Computed values

ordered Mo0.25W0.75 in #71, biaxially strained by +2% in the (010) plane
functional: EAM (force field)
lowest optical phonon frequency at Γ (imaginary shown as negative): 125.6 cm⁻¹

Au2Al2S3Se in #5
functional: MACE-MPA-0+D3(BJ) (machine-learned potential)
lowest optical phonon frequency at Γ (imaginary shown as negative): -36.73 cm⁻¹

Pb2Cd2S3Se in #166, [1-100], [0001] shear strain component = +3.6%
functional: r2SCAN
lowest optical phonon frequency at Γ (imaginary shown as negative): 38.45 cm⁻¹

RaSrMgMoO6 in #216
functional: r2SCAN+D3(BJ)
lowest optical phonon frequency at Γ (imaginary shown as negative): 53.62 cm⁻¹
⟨ε_∞⟩: 4.487
isotropically averaged refractive index n(λ → ∞): 2.118
linear birefringence (e-ray index minus o-ray index): 0.000